DFT results

trigonal InAl5SbAs5 in P3m1, no. 156, at 2 GPa / HSE / lattice parameter a 4.073 Å / cell length c 20.12 Å / calculated density 4.285 g cm⁻³ / average nearest-neighbor distance 2.465 Å / shortest Al–neighbor distance in the first coordination shell 2.434 Å / distance from aluminum to the furthest atom in its first coordination sphere 2.566 Å
trigonal Ba2IrPtO6 in P-3m1, no. 164 / GGA-PBEsol / lattice parameter a 5.583 Å / cell length c 5.537 Å / calculated density 8.419 g cm⁻³ / average nearest-neighbor distance 2.176 Å
HfTi2Ga4 in Immm, at 8 GPa / r²SCAN / lattice parameter a 3.100 Å / b 4.038 Å / cell length c 17.31 Å / calculated density 8.476 g cm⁻³ / average nearest-neighbor distance 2.540 Å / shortest Hf–neighbor distance in the first coordination shell 2.821 Å
In6P4AsSb in P3m1 / r²SCAN / lattice parameter a 4.263 Å / cell length c 21.11 Å / calculated density 5.046 g cm⁻³ / average nearest-neighbor distance 2.596 Å / shortest In–neighbor distance in the first coordination shell 2.566 Å / distance from indium to the furthest atom in its first coordination sphere 2.834 Å
tetragonal Ag2ZnSnS4 in P-42c, no. 112 / r²SCAN / lattice parameter a 5.803 Å / cell length c 10.89 Å / calculated density 4.781 g cm⁻³ / average nearest-neighbor distance 2.411 Å [experiment: Ag2ZnSnS4 (pirquitasite, I-4): density 4.822 g/cm³ (calculated from X-ray cell, X-ray diffraction)]
bixbyite In2O3, +0.75% biaxial strain in the (111) plane / r²SCAN / lattice parameter a 10.21 Å / calculated density 6.942 g cm⁻³ / average nearest-neighbor distance 2.147 Å / shortest In–neighbor distance in the first coordination shell 2.133 Å / distance from indium to the furthest atom in its first coordination sphere 2.244 Å / strain perpendicular to the (111) plane -0.731 % [experiment: In2O3 (cubic bixbyite, Ia-3): a = 10.117 Å (single crystal, flux-grown); unstrained In2O3 (D5_3, Ia-3): density 7.179 g/cm³]
Ba4AsS3 in Pm-3m / r²SCAN / lattice parameter a 6.485 Å / calculated density 4.386 g cm⁻³ / average nearest-neighbor distance 3.243 Å / shortest Ba–neighbor distance in the first coordination shell 3.243 Å / distance from barium to the furthest atom in its first coordination sphere 3.243 Å
trigonal AlSiSb in P3m1, no. 156, +3% biaxial strain in the (11-20) plane / r²SCAN / lattice parameter a 4.266 Å / cell length c 10.71 Å / calculated density 3.558 g cm⁻³ / average nearest-neighbor distance 2.580 Å / shortest Si–neighbor distance in the first coordination shell 2.518 Å / distance from silicon to the furthest atom in its first coordination sphere 2.661 Å
orthorhombic Li3PSe4 in Pmn2_1, no. 31, -1.6% biaxial strain in the (010) plane / HSE / lattice parameter a 8.055 Å / b 7.037 Å / cell length c 6.440 Å / calculated density 3.345 g cm⁻³ / average nearest-neighbor distance 2.314 Å / shortest P–neighbor distance in the first coordination shell 2.202 Å
FeGaO4 in I41md / r²SCAN / lattice parameter a 6.266 Å / cell length c 5.790 Å / calculated density 5.539 g cm⁻³ / average nearest-neighbor distance 1.830 Å / shortest Ga–neighbor distance in the first coordination shell 1.922 Å / distance from gallium to the furthest atom in its first coordination sphere 1.957 Å
rhombohedral CsIrF6 in R-3m, no. 166, +0.75% uniaxial strain along [0001] / r²SCAN / lattice parameter a 7.975 Å / cell length c 7.991 Å / calculated density 4.970 g cm⁻³ / average nearest-neighbor distance 2.049 Å / shortest Ir–neighbor distance in the first coordination shell 1.903 Å / distance from iridium to the furthest atom in its first coordination sphere 1.903 Å
NiPtBi3 in P21/m, +1.5% uniaxial strain along [001] / r²SCAN / lattice parameter a 7.573 Å / b 4.041 Å / cell length c 7.751 Å / calculated density 12.40 g cm⁻³ / average nearest-neighbor distance 2.734 Å / shortest Ni–neighbor distance in the first coordination shell 2.574 Å